r2SCAN with HSE06 band edges run on BaP₈ (P1̄), S replacing P, crystallographic site 2i, (x, y, z) = (0.1, 0.38, 0.67) finished: (+/0) donor level above the valence band = 0.85 eV, (+/0) donor level below the conduction band = 0.60 eV, (0/-) acceptor level above the valence band = 0.90 eV, (0/-) acceptor level below the conduction band = 0.55 eV
r2SCAN+rVV10 run on La₃Pt₃Bi₄ (I4̄3d), (110) surface, terminated by a half layer of Bi, with LaPt beneath finished: mean tensile surface stress (τ11 + τ22)/2 = 0.5 N/m
PBE0 run on monoclinic ZrO₂ (P2₁/c), complex of an O monovacancy and Nb replacing Zr finished: (3+/2+) triple donor level above the valence band = 3.49 eV, (2+/+) double donor level above the valence band = 4.08 eV, (+/0) donor level above the valence band = 4.27 eV, (0/-) acceptor level above the valence band = 4.92 eV, (-/2-) double acceptor level above the valence band = 5.54 eV, (2-/3-) triple acceptor level above the valence band = 5.61 eV
HSE06 run on K₃Au₃Sb₂ (R3̄m), Sr replacing Au (remark: further charges may be stable) finished: (+/0) donor level above the valence band = 1.38 eV, (+/0) donor level below the conduction band = 0.01 eV
r2SCAN+rVV10 run on La₄AsS₃ (I4/mmm), (100) surface, La₄AsS₃-terminated, with La₄AsS₃ beneath finished: work function = 2.30 eV
r²SCAN run on monoclinic HfO2 (P21/c), Mg on Hf's site next to interstitial H finished: (-/3-) transition level above the valence band = 3.89 eV
r²SCAN run on tetragonal GeP (I4mm), (101) surface, Ge-terminated, with P beneath finished: work function = 4.84 eV
r2SCAN+U run on MnPO4 (Pnma), (110) surface, ending in O over O and P finished: μ_loc (topmost Mn atoms) = 3.23 Bohr magnetons
r2SCAN+rVV10 run on Ba₂GdCl₇ (P2₁/c), (010) surface, Cl-terminated, with Ba beneath finished: μ_loc (topmost Gd atoms) = 6.95 Bohr magnetons
r2SCAN with HSE06 band edges run on Ga2AlN3 (Imm2), Si on Ga's site finished: (+/0) donor level above the valence band = 3.73 eV, (+/0) donor level below the conduction band = 0.04 eV
r²SCAN run on RbGaCr2O8 (C2/m), (11-2) surface, ending in O over O and 2 O, from the bulk band edges finished: E_vac − E_VBM = 8.07 eV
r²SCAN run on 2H-AgInO₂ (P6₃/mmc), (112̄0) surface, AgInO₂-terminated, with AgInO₂ beneath, from the bulk band edges finished: CBM depth below vacuum = 4.45 eV
r2SCAN with HSE06 band edges run on KPt₂S₃ (R3̄m), Cl replacing S finished: PL band width W(300 K) for hole capture by the 0 state = 0.39 eV
DD-RSH-CAM run on ZnTe (P63mc), F on Te's site, site 2b at 1/3 2/3 0.84 finished: (+/-) transition level above the valence band = 1.52 eV, (+/-) transition level below the conduction band = 1.30 eV
r2SCAN+U run on 2H-BaMnO₃ (P6₃/mmc), (112̄0) surface, O-terminated, with BaMnO beneath finished: γ_surf = 0.97 J/m2
r²SCAN run on Sr₂WO₅ (Pnma), (101) surface, terminated by 2 O, with Sr beneath, from the bulk band edges finished: CBM depth below vacuum = 2.14 eV
r2SCAN+rVV10 with HSE06 band edges run on Sb4Se3S3 (P21/m), S vacancy, site 2e at 0.06 0.25 0.88 (remark: further charges may be stable) finished: E_ZPL (hole capture, initial charge -2) = 1.06 eV, Franck–Condon shift for hole capture at charge -2 = 0.38 eV, average phonon energy for hole capture in charge state -2 = 17 meV, HR factor S, lower limit (h⁺ capture, charge state -2) = 22.6, classical barrier for nonradiative hole capture in charge state -2 = 0.31 eV, peak emission energy Eem for hole capture at charge -2 (if radiative) = 0.69 eV
r2SCAN+rVV10 with HSE06 band edges run on ordered CdTe₀.₈₇₅Se₀.₁₂₅ (F4̄3m), native Te interstitial, defect formation energy minimized over growth conditions finished: formation energy in the +2 charge state with the Fermi level at the valence band maximum = 1.46 eV, formation energy in the +1 charge state with the Fermi level at the valence band maximum = 1.24 eV, formation energy in the 0 charge state with the Fermi level at the valence band maximum = 1.53 eV
r²SCAN run on PuNi5 (P6/mmm), (10-11) surface, ending in Ni over Ni and Ni finished: work function = 4.29 eV
r²SCAN run on Ba₃Si₄ (P4₂/mnm), (100) surface, Si-terminated, with 3 Si, Ba and 4 Ba beneath, from the bulk band edges finished: E_vac − E_VBM = 3.78 eV
r2SCAN with HSE06 band edges run on Ag₂Zn₃F₈ (C2/m), F monovacancy, on the 8j site with fractional coordinates 0.1, 0.22, 0.19 finished: (+/-) transition level above the valence band = 2.53 eV, (+/-) transition level below the conduction band = 1.07 eV
r²SCAN run on Ni₃PtSi₄ (P2₁/m), neutral Si monovacancy, lattice site 2e, (x, y, z) = (0.68, 0.25, 0.7), at the Si-rich chemical potential finished: defect formation energy (no ionic relaxation) = 1.60 eV, total magnetic moment change ΔM = 0.0 Bohr magnetons
r2SCAN+rVV10 run on Bi₂Te₃ (C2/m), (001) surface, terminated by 2 Te, with Bi beneath finished: mean tensile surface stress (τ11 + τ22)/2 = 0.2 N/m
r²SCAN run on HfRhCuSn (F4̄3m), (111) surface, terminated by a half layer of Sn, with Rh beneath and, on the other side, terminated by a half layer of Sn, with Cu beneath finished: mean E_surf = 1.59 J/m2, tensile surface stress averaged over both faces and all in-plane directions = 2.3 N/m